Computed values

Crystal, System, Functional, Result
pair of neutral Sc and Ta atoms in vacuum, putative electronic ground state, scalar-relativistic r2SCAN, highest occupied orbital energy (0.3 Å apart) -5.81 eV; highest occupied orbital energy (0.35 Å apart) -6.58 eV; highest occupied orbital energy (0.4 Å apart) -6.31 eV; highest occupied orbital energy (0.45 Å apart) -6.23 eV; highest occupied orbital energy (0.5 Å apart) -6.18 eV; highest occupied orbital energy (0.6 Å apart) -6.22 eV
pair of neutral V and Re atoms in vacuum, putative electronic ground state, scalar-relativistic r2SCAN, highest occupied orbital energy (0.3 Å apart) -5.30 eV; highest occupied orbital energy (0.35 Å apart) -5.21 eV; highest occupied orbital energy (0.4 Å apart) -5.45 eV; highest occupied orbital energy (0.45 Å apart) -2.71 eV; highest occupied orbital energy (0.5 Å apart) -3.03 eV; highest occupied orbital energy (0.6 Å apart) -2.92 eV
an isolated pair of neutral Ca and Sc atoms, lowest electronic state found, scalar-relativistic r2SCAN, highest occupied orbital energy (1.1 Å apart) -3.80 eV; highest occupied orbital energy (1.2 Å apart) -3.16 eV; highest occupied orbital energy (1.3 Å apart) -2.68 eV; highest occupied orbital energy (1.4 Å apart) -2.37 eV; highest occupied orbital energy (1.5 Å apart) -2.17 eV; highest occupied orbital energy (1.6 Å apart) -2.07 eV
pair of neutral Mg and Ni atoms in vacuum, putative electronic ground state, scalar-relativistic r2SCAN, highest occupied orbital energy (1.6 Å apart) -3.09 eV; highest occupied orbital energy (1.8 Å apart) -3.82 eV; highest occupied orbital energy (2 Å apart) -3.94 eV; highest occupied orbital energy (2.2 Å apart) -4.05 eV
pair of neutral Rb and Re atoms in vacuum, putative electronic ground state, scalar-relativistic r2SCAN, highest occupied orbital energy (1.4 Å apart) -3.72 eV; highest occupied orbital energy (1.5 Å apart) -3.70 eV; highest occupied orbital energy (1.6 Å apart) -3.93 eV; highest occupied orbital energy (1.8 Å apart) -3.73 eV; highest occupied orbital energy (2 Å apart) -3.57 eV; highest occupied orbital energy (2.2 Å apart) -3.24 eV
an isolated pair of neutral Sr and Pt atoms, lowest electronic state found, scalar-relativistic r2SCAN, highest occupied orbital energy (0.8 Å apart) -2.77 eV; highest occupied orbital energy (0.9 Å apart) -3.12 eV; highest occupied orbital energy (1 Å apart) -3.24 eV; highest occupied orbital energy (1.1 Å apart) -3.24 eV; highest occupied orbital energy (1.2 Å apart) -3.21 eV; highest occupied orbital energy (1.3 Å apart) -3.18 eV
pair of neutral P and Ca atoms in vacuum, putative electronic ground state, scalar-relativistic r2SCAN, highest occupied orbital energy (0.15 Å apart) -5.08 eV; highest occupied orbital energy (0.2 Å apart) -4.60 eV; highest occupied orbital energy (0.25 Å apart) -4.26 eV; highest occupied orbital energy (0.3 Å apart) -3.59 eV; highest occupied orbital energy (0.35 Å apart) -1.70 eV; highest occupied orbital energy (0.4 Å apart) -1.72 eV
pair of neutral Zn and Pd atoms in vacuum, putative electronic ground state, scalar-relativistic r2SCAN, highest occupied orbital energy (0.7 Å apart) -4.97 eV; highest occupied orbital energy (0.8 Å apart) -4.93 eV; highest occupied orbital energy (0.9 Å apart) -4.73 eV; highest occupied orbital energy (1 Å apart) -4.55 eV; highest occupied orbital energy (1.1 Å apart) -4.35 eV; highest occupied orbital energy (1.2 Å apart) -4.03 eV
an isolated pair of neutral Pd and Te atoms, lowest electronic state found, scalar-relativistic r2SCAN, highest occupied orbital energy (0.8 Å apart) -5.77 eV; highest occupied orbital energy (0.9 Å apart) -5.70 eV; highest occupied orbital energy (1 Å apart) -6.15 eV; highest occupied orbital energy (1.1 Å apart) -5.78 eV; highest occupied orbital energy (1.2 Å apart) -5.23 eV; highest occupied orbital energy (1.3 Å apart) -4.91 eV
an isolated pair of neutral Na and Lu atoms, lowest electronic state found, scalar-relativistic r2SCAN, highest occupied orbital energy (0.6 Å apart) -2.55 eV; highest occupied orbital energy (0.7 Å apart) -3.40 eV; highest occupied orbital energy (0.8 Å apart) -3.89 eV; highest occupied orbital energy (0.9 Å apart) -3.79 eV; highest occupied orbital energy (1 Å apart) -3.07 eV; highest occupied orbital energy (1.1 Å apart) -2.64 eV
pair of neutral Ne and Kr atoms in vacuum, putative electronic ground state, scalar-relativistic r2SCAN, highest occupied orbital energy (1.6 Å apart) -5.43 eV; highest occupied orbital energy (1.8 Å apart) -6.92 eV; highest occupied orbital energy (2 Å apart) -8.02 eV; highest occupied orbital energy (2.2 Å apart) -8.72 eV; highest occupied orbital energy (2.4 Å apart) -9.14 eV; highest occupied orbital energy (2.6 Å apart) -9.38 eV
an isolated pair of neutral H and Ti atoms, lowest electronic state found, scalar-relativistic r2SCAN, highest occupied orbital energy (0.25 Å apart) -3.32 eV; highest occupied orbital energy (0.3 Å apart) -3.29 eV; highest occupied orbital energy (0.35 Å apart) -3.29 eV; highest occupied orbital energy (0.4 Å apart) -3.28 eV; highest occupied orbital energy (0.45 Å apart) -3.23 eV; highest occupied orbital energy (0.5 Å apart) -3.13 eV
pair of neutral Al and La atoms in vacuum, putative electronic ground state, scalar-relativistic r2SCAN, highest occupied orbital energy (0.25 Å apart) -2.95 eV; highest occupied orbital energy (0.3 Å apart) -3.17 eV; highest occupied orbital energy (0.35 Å apart) -2.84 eV; highest occupied orbital energy (0.4 Å apart) -3.05 eV; highest occupied orbital energy (0.45 Å apart) -3.06 eV; highest occupied orbital energy (0.5 Å apart) -3.10 eV
pair of neutral S and Ru atoms in vacuum, putative electronic ground state, scalar-relativistic r2SCAN, highest occupied orbital energy (1.2 Å apart) -4.13 eV; highest occupied orbital energy (1.3 Å apart) -4.46 eV; highest occupied orbital energy (1.4 Å apart) -4.58 eV; highest occupied orbital energy (1.5 Å apart) -4.64 eV; highest occupied orbital energy (1.6 Å apart) -4.77 eV; highest occupied orbital energy (1.8 Å apart) -5.08 eV
pair of neutral F and Cu atoms in vacuum, putative electronic ground state, scalar-relativistic r2SCAN, highest occupied orbital energy (1 Å apart) -6.04 eV; highest occupied orbital energy (1.1 Å apart) -6.11 eV; highest occupied orbital energy (1.2 Å apart) -6.13 eV; highest occupied orbital energy (1.3 Å apart) -6.12 eV; highest occupied orbital energy (1.4 Å apart) -6.10 eV; highest occupied orbital energy (1.5 Å apart) -6.07 eV
pair of neutral Xe and Os atoms in vacuum, putative electronic ground state, scalar-relativistic r2SCAN, highest occupied orbital energy (2.6 Å apart) -4.34 eV; highest occupied orbital energy (2.8 Å apart) -4.33 eV; highest occupied orbital energy (3 Å apart) -4.42 eV; highest occupied orbital energy (3.25 Å apart) -4.57 eV